compound; symmetry; case; theory; result
La2Au6Al; #164; -; WC; DOS within ~0.2 eV of EF 0.441 states/eV per atom
Ta3W4Cr; #123; -; r2SCAN meta-GGA; DOS within ~0.2 eV of EF 0.486 states/eV per atom
FePd6Zn5(1 0 0) surface; #12; film thickness 19.6 Å; r2SCAN meta-GGA; "DOS within ~0.2 eV of EF 0.386 states/eV per atom; electron spin polarization in an energy window around EF -26.65 %; maximum site-projected spin moment 3.391 μB"
YGe; Pnma; (100) surface, 7.9 Å film; DFT (PBEsol); DOS within ~0.2 eV of EF 0.734 states/eV per atom
Sr5Ca2(0 0 1) surface; #12; film thickness 9.1 Å; DFT (PBEsol); DOS within ~0.2 eV of EF 1.312 states/eV per atom
WSi2C3(1 0 0) surface; #119; film thickness 7.8 Å; DFT (PBEsol); DOS within ~0.2 eV of EF 0.328 states/eV per atom
L12 Fe3Ga(3 1 1) surface; -; film thickness 6.5 Å; DFT (PBEsol); "DOS within ~0.2 eV of EF 0.887 states/eV per atom; electron spin polarization in an energy window around EF -33.13 %; maximum site-projected spin moment 2.704 μB"
Ti3Ru(1 1 0) surface; #225; film thickness 4.4 Å; r2SCAN meta-GGA; "DOS within ~0.2 eV of EF 1.099 states/eV per atom; electron spin polarization in an energy window around EF -8.02 %; maximum site-projected spin moment 1.382 μB"
LaPdAgSn2; P4/nmm; (100) surface, 6.8 Å film; HSE06 hybrid DFT; DOS within ~0.2 eV of EF 0.564 states/eV per atom
BaPd2Al5(0 1 0) surface; #71; film thickness 14.6 Å; HSE06 hybrid DFT; DOS within ~0.2 eV of EF 0.298 states/eV per atom
VPd11(0 1 0) surface; #65; film thickness 17.4 Å; HSE06 hybrid DFT; DOS within ~0.2 eV of EF 0.734 states/eV per atom
MnPd2Ga(1 0 0) surface; #139; film thickness 7.9 Å; r2SCAN meta-GGA; "DOS within ~0.2 eV of EF 0.469 states/eV per atom; maximum site-projected spin moment 4.500 μB"